Computed values

Q: What does PBEsol give for Br_i diffusion in C [No. 227] (path: the lowest for long-range travel, charge +1) (remark: the same calculation in r2SCAN missed its lab check)?
A: The minimum eigenvalue of ΔPij = Pij(saddle) − ⟨Pij(ground state)⟩, averaged over orientations, P being the elastic dipole tensor (positive for expansion) is -31.3 eV, the middle eigenvalue of ΔP = P_saddle − ⟨P_ground state⟩, with ⟨ ⟩ the average over orientations (positive for lattice expansion) is -17.5 eV and the highest principal value of the activation elastic dipole tensor (saddle point minus orientation-averaged ground state, positive for expansion) is 48.0 eV.

Q: What does HSE06 give for Na migration by the interstitial mechanism in α-quartz SiO2 [P3221] (path: the lowest for long-range travel along one line, charge +1) (remark: not checked against measurements)?
A: The minimum eigenvalue of ΔPij = Pij(saddle) − ⟨Pij(ground state)⟩, averaged over orientations, P being the elastic dipole tensor (positive for expansion) is -2.1 eV, the middle eigenvalue of ΔP = P_saddle − ⟨P_ground state⟩, with ⟨ ⟩ the average over orientations (positive for lattice expansion) is 0.3 eV and the highest principal value of the activation elastic dipole tensor (saddle point minus orientation-averaged ground state, positive for expansion) is 2.4 eV.

Task: estimate the RPBE result for diffusion of Au-site Ti via Au vacancies in face-centered cubic Au (path: the lowest for long-range travel) (remark: the same calculation in PBEsol missed its lab check).
Answer: minimum eigenvalue of ΔPij = Pij(saddle) − ⟨Pij(ground state)⟩, averaged over orientations, P being the elastic dipole tensor (positive for expansion) 1.4 eV, middle eigenvalue of ΔP = P_saddle − ⟨P_ground state⟩, with ⟨ ⟩ the average over orientations (positive for lattice expansion) 1.4 eV and highest principal value of the activation elastic dipole tensor (saddle point minus orientation-averaged ground state, positive for expansion) 6.8 eV

Task: estimate the DD-r2SCAN result for diffusion of Si-site Te via Si vacancies in 4H-CSi (path: the lowest for long-range travel within one plane, charge +1) (remark: a rival form or path lies close; the supercell may bias an open shell's anisotropy; not checked against measurements).
Answer: minimum eigenvalue of ΔPij = Pij(saddle) − ⟨Pij(ground state)⟩, averaged over orientations, P being the elastic dipole tensor (positive for expansion) 7.8 eV, middle eigenvalue of ΔP = P_saddle − ⟨P_ground state⟩, with ⟨ ⟩ the average over orientations (positive for lattice expansion) 15.3 eV and highest principal value of the activation elastic dipole tensor (saddle point minus orientation-averaged ground state, positive for expansion) 30.2 eV